Computed values

## 2H-aluminum nitride, lithium substitutional on aluminum adjacent to a magnesium substitutional on aluminum, charge -1, spin 1, about Cs symmetry, nucleus: Al with 4 N at 1.85 to 1.91 Å, 1.85 Å from the atom with the most spin, mean of 2 alike
DD-PBE0 on HSE06 geometries results
remark: the isotropic part lacks core polarization
isotropic hyperfine parameter a for ²⁷Al: -14.3 MHz
axial part b of the aluminum-27 hyperfine interaction (A∥ = A_iso + 2b): 0.57 MHz

## amorphous multicomponent oxide with In, Ga and Zn cations in a mole ratio of 3:1:2, H atom (of a hydroxyl; nearest O at 0.973 and 2.11 Å; its O has Zn at 1.92 Å (which has 4 O), Zn at 2.03 Å (5 O), Zn at 2.15 Å (4 O)) at interstitial H (charge +1; as a hydroxyl; nearest metals Zn at 2.4 Å, Zn at 2.5 Å, Zn at 2.7 Å, Zn at 2.8 Å and Ga at 3.1 Å)
HSE06 on r2SCAN geometries results
remark: such values missed their lab check, which had only other elements; a learned potential made the glass
electric quadrupole coupling constant C_Q of the ²H nucleus: 0.277 MHz
EFG tensor asymmetry: 0.04

## N-doped Pca2₁ HfO₂ with N substituting on 3.12% of the anion sublattice and compensating O vacancies on 1.56% of O sites, film normal (001), 0% biaxial strain, Hf₃₂O₆₁N₂ supercell, collective polarization reversal through Pbcm (No. 57), oxygen crossing the cation planes
r2SCAN meta-GGA results
remark: not checked against measurements
switching barrier E_b: 195.1 meV per formula unit
energy of the switched state referenced to the as-built state, dopants staying on the same sites: 21.5 meV per formula unit
spontaneous polarisation along c, taken as half the switched charge: 68.5 μC/cm2

## fluorinated monoclinic HfO₂(1̄11) surface with 18.3 F atoms per nm², one impact of a neutral 75 eV Ar atom, incident along the normal, aimed at a point 0.1 Å from the middle of the widest gap between the top atoms, on a line that passes 1.73 Å from F 1.0 Å above the top and 1.85 Å from F 0.3 Å above the top, slab at 0 K, at the moment of the greatest force on the projectile
RPBE on r2SCAN geometries results
remark: not checked against measurements; one trajectory, not a mean
PE vs. resting slab + distant projectile: 55.40 eV

## a Ga vacancy near the interface of SiO2 on the polar faces of GaN, 3.9 Å into the GaN from interface 2, the N face, (000-1), of GaN against SiO2, at a site bonded to 4 N
HSE06 hybrid DFT results
remark: one site in one model; the defect moves or rebonds away from this site
total spin moment in charge state +3: 0.00 Bohr magnetons
smallest N-N interatomic distance across the vacant site (charge state +3): 1.26 angstrom

## aqueous-phase scission of the indium–oxygen bond in In(OH)F(H₂O)-OIn(OH)₂(H₂O) (a molecular model for In₂O₃) by the HF₂⁻ ion, 3 extra explicit H2O, [etchant] = 1 M, incoming ligand coordinates to the metal first
ωB97M-V/SMD//B3LYP-D4 results
remark: this method missed its lab check; the metal has fewer neighbors than in many solids, so may react far more easily than its film; the metal may hold too few waters; ωB97M-V's barriers on metals are below measured ones; forms with a further bridge, which can be much lower, were left out
ΔG‡ component at 25 °C from the electronic energy in vacuum: 61.2 kJ mol⁻¹
continuum solvation contribution to the Gibbs energy of activation at 25 °C: -5.1 kJ mol⁻¹
zero-point component ΔE_ZPE of the Gibbs activation energy at 25 °C: -7.9 kJ mol⁻¹
thermal enthalpy contribution to the Gibbs free energy of activation at 25 °C: 2.7 kJ mol⁻¹
−TΔS‡ at 25 °C: -8.7 kJ mol⁻¹

## tungsten thermal ALD on the W(110) surface by alternating WOF₄ and B₂H₆ pulses, doses: 10 Pa for 2 s then 100 Pa for 10 s, with 5 s purges
a mean-field microkinetic model on RPBE//rev-vdW-DF2 (worse than guessing on published processes) results
remark: this model missed its lab check; saturation is unsure, as dense layers rebuild the surface; no growth of W, with solid WB2 favoured; that may be false, as this functional puts deposition too far uphill
net W gain per ALD cycle at a substrate temperature of 100 °C: 0.00 atoms/nm²

## the reaction Hf(NH)F* → Hf(NH)* + F* on Hf/N-terminated HfN(100)
RPBE//rev-vdW-DF2 results
remark: this method puts whole depositions too far uphill
Δ_rE for separately adsorbed species: 0.67 eV

## amorphous multicomponent oxide with In, Ga and Zn cations in a mole ratio of 2:3:1, O atom (bonded to 1 In, 1 Ga and 1 Zn; 3.43 Å from the defect) at an O vacancy with one H 2.0 Å away (charge -1; as H on metal; the missing O was bonded to 1 In and 2 Ga; the metals nearest to the vacant site are In at 1.5 Å, Ga at 2.0 Å, Ga at 2.6 Å, Zn at 3.3 Å and Ga at 3.4 Å)
LAK on r2SCAN geometries results
remark: such values missed their lab check; a learned potential made the glass; it may ionize in a larger cell; metals trap two of the electrons, and in HSE06 such forms are almost never as stable as charge +1
¹⁷O quadrupolar coupling constant C_Q: 4.95 MHz

## amorphous multicomponent oxide with In, Ga and Zn cations in a mole ratio of 3:1:1, O atom (bonded to 2 In and 1 Zn; 2.92 Å from the defect) at an O vacancy (charge +2; the missing O was bonded to 4 In; nearest metals In at 2.2 Å, In at 2.4 Å, In at 2.5 Å, In at 2.8 Å and Zn at 3.3 Å)
HSE06 on r2SCAN geometries results
remark: such values missed their lab check; a learned potential made the glass; includes a lasting rearrangement of the glass
¹⁷O quadrupolar coupling constant C_Q: 5.76 MHz

## MgZnO₂ (Pmc21) with W replacing 6.25% of the Zn atoms, i.e. 1.3×10²¹ W atoms per cm³, ordered alloy, periodic array of neutral dopants, at the undoped r2SCAN lattice, site symmetry 1, no spin-orbit coupling
LAK on r2SCAN geometries results
remark: not checked against measurements; another form is close in energy, and other methods may prefer it
theoretical minority-spin in-gap impurity band centroid above the valence band edge: 2.25 eV
theoretical minority-spin in-gap impurity band minimum (energy above the VBM): 2.01 eV
theoretical E_top − E_VBM of the minority-spin in-gap impurity band: 2.31 eV
occupation of the minority-spin impurity band in the band gap: 100 %
W site-projected character of the minority-spin impurity band (IB) within the bandgap: 23 %
fraction of the minority-spin in-gap impurity band localized on the nearest neighbors of W: 16 %

## anatase TiO2 with 1 In for Ti and 1 V for Ti in 16 formula units, lowest arrangement found, stress-free, space group P1, the ideal anatase cell's axes a ≤ b, single domain at 0 K and fixed strain
r2SCAN+rVV10 with PBEsol's Born charges and ε∞ results
remark: this method missed its lab check; the cell is polar, so this may be a frozen ferroelectric's response
lowest principal value of the static dielectric constant κ: 27.3
median eigenvalue of the static permittivity tensor ε_s: 48.7
static relative permittivity ε_r (maximum principal value): 93.2

## trigonal tantalum hemicarbide [P3̄m1], Be solute, element-rich limits at μ_i = μ_i(pure element) or where a vacancy formation energy reaches zero, other compounds neglected
RPBE on r2SCAN geometries results
remark: the same calculation in r2SCAN missed its lab check
activation energy for Ta-vacancy-mediated diffusion at equilibrium under Ta-rich conditions, referenced to the most stable site: 9.29 eV
Q (V_Ta mechanism, equilibrium, C-rich, from the most stable site): 6.92 eV

## 4H-silicon carbide [P6₃mc], phosphorus substitutional on silicon adjacent to a fluorine interstitial, 4H polytype, charge +1, spin 1/2, on the quasi-cubic site of Si, about C1 symmetry, nucleus: C with 1 P at 1.80 Å and 3 Si at 1.89 to 1.93 Å, 2.65 Å from the atom with the most spin
PBEsol on HSE06 geometries results
remark: this charge is never the stable one
A_iso(¹³C): 13.7 MHz
b(¹³C) (where A∥ = a + 2b): 2.95 MHz
Voronoi spin population of the atom: 0.026 electrons

## gas-phase dissociative electron attachment e⁻ + LaCp2H → LaCp2⁻ + H
B2GP-PLYP-D3(BJ)//ωB97X-D3(BJ) results
remark: not checked against measurements; a ground state's spin is unsure
minimum energy thermochemically required for the reaction at 0 K: 2.38 eV

## the gas-phase abstraction Ru(CH2CHCHCH2)(PhEt) + F → Ru(cyclo[C(CHCH3)CHCHCHCHCH])(CH2CHCHCH2) + HF, PhEt: ethylbenzene
ωB97M-V//ωB97X-D3(BJ) results
remark: this method missed its lab check on activation energies
298 K activation enthalpy for the doublet channel measured from the separated-reactant asymptote: -179.0 kJ mol⁻¹

## CH₃O* on Si/Ti-terminated Ti₅Si₃(0001), supercell area of 1.44 nm²
r2SCAN+rVV10//rev-vdW-DF2 results
remark: not checked against measurements; run without spin, with rev-vdW-DF2's change with spin added
Ē_f per adsorbate (θ = 6.9 nm⁻², zero of energy: CH₄(g), H₂O(g), H₂(g)): -0.47 eV
Ē_f per adsorbate (θ = 8.3 nm⁻², zero of energy: CH₄(g), H₂O(g), H₂(g)): -0.31 eV
Ē_f per adsorbate (θ = 9.0 nm⁻², zero of energy: CH₄(g), H₂O(g), H₂(g)): -0.16 eV

## rutile titanium dioxide [P4₂/mnm], iron substitutional on titanium
HSE06 hybrid DFT results
remark: this charge state isn't settled
d_NN(Fe–O) at q = +4: 1.69 angstrom
displacement of Fe from the lattice site in charge state +4: 0.37 angstrom

## a 6-atom Zn cluster on monolayer WS2, unreacted with the surface
rev-vdW-DF2 results
remark: the same calculation in r2SCAN+rVV10 missed its lab check; a larger cell may hold a lower, longer shape
E(heaped or upright) − E(flat-lying): 0.20 eV

## homogeneous gas-phase protolytic reaction between ReF₆ and HCl producing ReClF₅ and HF
PW6B95-D3(BJ)//ωB97X-D3(BJ) results
remark: the same calculation in ωB97M-V missed its lab check on transition metals' reaction enthalpies; strong spin-orbit coupling is left out
ΔH_rxn at 298 K: 4.2 kJ mol⁻¹

## dissociation of adsorbed SiBr₃CH₃ to adsorbed SiBr₃ and CH₃ on Sc/Si-terminated ScSi(010) (c < a < b setting)
harmonic transition-state theory on rev-vdW-DF2 results
remark: this method missed its lab check on barriers; it probably has a faster way to split; only an estimate, as no saddle converged; a reactant or product has no intact minimum
log10(k_rev/s⁻¹) at 300 °C, per site at unit coverages: 3.4

## Au_Si in the vicinity of the SiO₂/Si(001) interface, 3.6 Å deep in Si, measured from interface 1
HSE06 hybrid DFT results
remark: one site in one model
(+1/0) charge transition level above the Si VBM: 0.06 eV
(0/-1) charge transition level above the Si VBM: 0.47 eV

## zincblende boron nitride, magnesium substitutional on boron adjacent to a vacancy on the boron sublattice, charge -1, spin 1/2, about C1 symmetry, nucleus: B with 4 N at 1.53 to 1.58 Å, 1.53 Å from the atom with the most spin
HSE06 hybrid DFT results
remark: the ground state is unsure
¹¹B quadrupolar coupling constant C_Q: -0.38 MHz
asymmetry parameter of the electric-field-gradient (EFG) tensor: 0.86
Voronoi spin population of the atom: -0.003 electrons
PAW-sphere s spin population of the atom: -0.004 electrons
p-orbital spin population in the atom's PAW sphere: -0.009 electrons

## gaseous OsS2, name: osmium disulfide
binary-encounter-Bethe (BEB) theory on G0W0 levels//ωB97X-D3(BJ) results
remark: not checked against measurements
total cross section for ionization by electron impact at 70 eV: 13.8 Å²
total cross section for ionization by electron impact at 100 eV: 13.0 Å²
total cross section for ionization by electron impact at 200 eV: 9.93 Å²
total cross section for ionization by electron impact at 500 eV: 5.66 Å²
total cross section for ionization by electron impact at 1000 eV: 3.39 Å²